Computed values

| compound | symmetry | method | result |
|---|---|---|---|
| K6HgSe4 | P63mc | r2SCAN+rVV10 shifted to the HSE06 gap | n_∞ 2.04; optical permittivity ε_opt 4.15; 589 nm refractive index 2.23; long-wavelength Δn 0.012; birefringence Δn at 589 nm 0.013; direct absorption onset at α = 1 μm⁻¹ 2.33 eV |
| rhombohedral Sb2TeSe2 | R3m | r2SCAN shifted to the HSE06 gap + spin-orbit coupling | n_∞ 5.48; optical permittivity ε_opt 30.0; 589 nm refractive index 5.19; long-wavelength Δn 0.740; birefringence Δn at 589 nm 1.434; direct absorption onset at α = 1 μm⁻¹ 0.40 eV |
| tetragonal K7O2IBr2 | I4/mmm | r2SCAN+rVV10 shifted to the HSE06 gap | n_∞ 1.66; optical permittivity ε_opt 2.75; 589 nm refractive index 1.72; long-wavelength Δn 0.014; birefringence Δn at 589 nm 0.007; direct absorption onset at α = 1 μm⁻¹ 2.41 eV |
| triclinic Ti3Mn5Ca5Sr3O24 | P1 | r2SCAN+U shifted to the HSE06 gap | n_∞ 2.44; optical permittivity ε_opt 5.94; 589 nm refractive index 2.67; long-wavelength Δn 0.029; birefringence Δn at 589 nm 0.072; direct absorption onset at α = 1 μm⁻¹ 2.49 eV |
| tetragonal PoF4 (polonium tetrafluoride) | I4_1/amd | r2SCAN shifted to the HSE06 gap | n_∞ 1.79; optical permittivity ε_opt 3.19; 589 nm refractive index 1.82; long-wavelength Δn 0.035; birefringence Δn at 589 nm 0.038; ν_d 36 |
| monoclinic VSb2Se4 | C2/m | r2SCAN+rVV10 shifted to the HSE06 gap | n_∞ 3.28; optical permittivity ε_opt 10.8; 589 nm refractive index 3.70; long-wavelength Δn 0.373; birefringence Δn at 589 nm 0.739; direct absorption onset at α = 1 μm⁻¹ 1.41 eV |
| trigonal NiGeTeO6 | P-31c | r2SCAN+U shifted to the HSE06 gap | n_∞ 1.94; optical permittivity ε_opt 3.77; 589 nm refractive index 1.97; long-wavelength Δn 0.071; birefringence Δn at 589 nm 0.071; ν_d 41 |
| Mg3Zr2TiN6 | C2/m | r2SCAN shifted to the HSE06 gap | n_∞ 2.78; optical permittivity ε_opt 7.73; 589 nm refractive index 3.06; long-wavelength Δn 0.279; birefringence Δn at 589 nm 0.379; direct absorption onset at α = 1 μm⁻¹ 2.85 eV |
| cubic RuBa2H6 | Fm-3m | r2SCAN shifted to the HSE06 gap | n_∞ 2.04; optical permittivity ε_opt 4.16; 589 nm refractive index 2.10; ν_d 23; direct absorption onset at α = 1 μm⁻¹ 3.59 eV; calculated onset–gap separation (E_onset − E_gap) 0.39 eV |
| tetragonal GaMnCoO4 | P4_122 | r2SCAN+U shifted to the HSE06 gap | n_∞ 2.15; optical permittivity ε_opt 4.61; 589 nm refractive index 2.24; long-wavelength Δn 0.003; birefringence Δn at 589 nm 0.003; ν_d 15 |
| C12H22ClNO4 | P21 | r2SCAN+rVV10 shifted to the HSE06 gap | n_∞ 1.60; optical permittivity ε_opt 2.56; 589 nm refractive index 1.61; long-wavelength Δn 0.033; birefringence Δn at 589 nm 0.035; ν_d 69 |
| monoclinic UCa3Na2S6 | C2/m | r2SCAN shifted to the HSE06 gap | n_∞ 2.08; optical permittivity ε_opt 4.34; 589 nm refractive index 2.15; long-wavelength Δn 0.046; birefringence Δn at 589 nm 0.056; ν_d 21 |